α-ScHO2 (0 1 0) (t_film = 6.5 Å) was studied in DFT-PBE, where its surface energy equals 1.1 J/m².
The neutral H interstitial in PdTaNbS6 [Cm, #8] (27-atom supercell, referenced to the pure elements) was studied in PBE+D3(BJ), where its formation energy equals 0.0 eV.
Al substituting for Mn (site 2 of 2) in olivine-type Mn2SiS4 [Pnma] (1 in 8) was studied in DFT-PBEsol, where its net spin moment of the cell equals 34 μB and its largest spin moment on one atom equals 4.245 μB.
Within DFT-PBEsol, Al2PAs [R3m] is found to have a mean electron effective mass of 0.31 electron masses.
NiO (1 0 1) [P42/mmc, #131] (t_film = 7.3 Å) was studied in PBEsol+U, where its theoretical band gap equals 1.2 eV. In experiments on bulk NiO (rock salt, Fm-3m), the band gap is 3.7 eV.
Within DFT-HSE06, a neutral Cd vacancy (next to 4 S) in Cd2SSe [P3m1] (32-atom cell) (remark: doubtful: the moment doesn't fit the electron count, so bands are partly filled on this k-mesh) is found to have a theoretical widest gap near the Fermi level of 1.593 eV, a theoretical gap between filled and empty levels of 0.000 eV, a net spin moment of the cell of 1.011 μB and a largest spin moment on one atom of 0.232 μB.
GeSi3 (0 0 1) [Cmcm, #63] (7.8 Å film with H-terminated surfaces) was studied in DFT-PBEsol, where its electron affinity equals 3.5 eV.
Within DFT-r2SCAN, a Ga substitutional on Co in costibite (CoSbS) (1-in-8 replacement) (remark: doubtful: it includes the strain energy of another functional's geometry) is found to have a substitution energy of 1.2 eV.
Within DFT-r2SCAN, Ga2Al3PSb4 (11-20) [R3m, #160] (t_film = 4.2 Å) is found to have an ionization potential of 5.4 eV.
AlGaPAs [R3m, #160] was studied in r2SCAN+rVV10, where its highest zone-centre vibration of the computed cell equals 455.2 cm⁻¹.
LaLuO3 [P3m1] was studied in MACE-MPA-0 (machine-learned potential) (remark: doubtful: the cell is unstable against strain in DFT), where its elastic constant C11 equals 169.3 GPa, its elastic constant C12 equals 150.1 GPa, its elastic constant C13 equals 74.75 GPa, its elastic constant C33 equals 147.1 GPa and its elastic constant C44 equals 49.57 GPa.
β-HgS (1 1 0) (t_film = 16.6 Å) was studied in DFT-PBEsol, where its surface energy equals 0.3 J/m².